Calculated properties

With r2SCAN+D3(BJ), we obtain for Ir6Ti6YZr5 in P-1, No. 2 (distant pair) an average DOS within approximately ±0.4 eV of the Fermi level of 0.735 states/eV per atom. With hybrid DFT (HSE06), we obtain for Se incorporated on the P sublattice in MgNiP in P63/mmc, No. 194 (1/8 substitution) an average DOS within approximately ±0.4 eV of the Fermi level of 0.360 states/eV per atom. With DFT (r2SCAN), we obtain for PdRh6Ru in P4/mmm, No. 123 an average DOS within approximately ±0.4 eV of the Fermi level of 1.202 states/eV per atom. Calculations on Ni substituting for Pt in MoPt4 in C2/m (1 in 24) with DFT (PBEsol) yield an average DOS within approximately ±0.4 eV of the Fermi level of 0.917 states/eV per atom. Calculations on B incorporated on the Te sublattice in Te4Zr5 in I4/m, No. 87 (1/12 substitution) with DFT (r2SCAN) yield an average DOS within approximately ±0.4 eV of the Fermi level of 0.679 states/eV per atom. With HSE12, we obtain for Hf2GaAl3 in R-3m an average DOS within approximately ±0.4 eV of the Fermi level of 0.218 states/eV per atom. Calculations on a neutral interstitial He atom in Mo14TaZr in Cmmm, No. 65 (32-site supercell) with DFT (PBEsol) yield an average DOS within approximately ±0.4 eV of the Fermi level of 0.576 states/eV per atom. With hybrid DFT (HSE06), we obtain for Mo incorporated on the Ta sublattice in C3Nb5Ta in R3, No. 146 (1/4 substitution) an average DOS within approximately ±0.4 eV of the Fermi level of 0.277 states/eV per atom. Calculations on a neutral Hf vacancy in Hf2Pt9Ga in P4/mmm (24-atom cell) with optB88-vdW yield an average DOS within approximately ±0.4 eV of the Fermi level of 0.643 states/eV per atom. With optPBE-vdW, we obtain for ScHfIrCo in F-43m an average DOS within approximately ±0.4 eV of the Fermi level of 0.609 states/eV per atom, a spin polarization around the Fermi energy of 9.07 % and a highest spin moment of any atom of 1.042 μ_B. With DFT (PBEsol), we obtain for Cl substituting for O in CuSO4 in P-42c (1 in 16) an average DOS within approximately ±0.4 eV of the Fermi level of 0.376 states/eV per atom, a spin polarization around the Fermi energy of -30.03 %, a total magnetic moment per cell of 0.998 μ_B and a highest spin moment of any atom of 0.471 μ_B. With BEEF-vdW, we obtain for a neutral La vacancy in La2AlSi2 in P4/mbm (30-atom cell) an average DOS within approximately ±0.4 eV of the Fermi level of 0.467 states/eV per atom.